Computed values

- V2Mn (#139): DFT-r2SCAN reflectance at 450 nm 59 %, reflectance at 550 nm 60 %, reflectance at 633 nm 60 %, reflectance at 650 nm 59 %
- NbV2Si6 (#21): DFT-r2SCAN reflectance at 450 nm 47 %, reflectance at 550 nm 51 %, reflectance at 633 nm 51 %, reflectance at 650 nm 51 %
- Ca3RhGe3 (#63): DFT-r2SCAN reflectance at 450 nm 43 %, reflectance at 550 nm 52 %, reflectance at 633 nm 52 %, reflectance at 650 nm 51 %
- SrPd2Ge2 (#129): DFT-r2SCAN reflectance at 450 nm 49 %, reflectance at 550 nm 67 %, reflectance at 633 nm 71 %, reflectance at 650 nm 72 %
- Ti3Mo (#225): DFT-r2SCAN reflectance at 450 nm 48 %, reflectance at 550 nm 52 %, reflectance at 633 nm 53 %, reflectance at 650 nm 54 %
- Nb2Ru3Pt3 (Pmmm): DFT-r2SCAN reflectance at 450 nm 65 %, reflectance at 550 nm 64 %, reflectance at 633 nm 65 %, reflectance at 650 nm 65 %
- Pd3Cu2In (#65): DFT-r2SCAN reflectance at 450 nm 55 %, reflectance at 550 nm 60 %, reflectance at 633 nm 60 %, reflectance at 650 nm 61 %
- SrAuZn (#62): DFT-r2SCAN reflectance at 450 nm 63 %, reflectance at 550 nm 55 %, reflectance at 633 nm 51 %, reflectance at 650 nm 52 %
- La3Cu4Al2 (C2/m): DFT-r2SCAN reflectance at 450 nm 52 %, reflectance at 550 nm 61 %, reflectance at 633 nm 64 %, reflectance at 650 nm 65 %
- Mn6FeSnN2 (#123): DFT-r2SCAN reflectance at 450 nm 46 %, reflectance at 550 nm 47 %, reflectance at 633 nm 50 %, reflectance at 650 nm 50 %
- Ba3Au4Zn7 (C2/m): DFT-r2SCAN reflectance at 450 nm 57 %, reflectance at 550 nm 60 %, reflectance at 633 nm 63 %, reflectance at 650 nm 63 %
- La2ZnSn (#225): DFT-r2SCAN reflectance at 450 nm 57 %, reflectance at 550 nm 55 %, reflectance at 633 nm 52 %, reflectance at 650 nm 51 %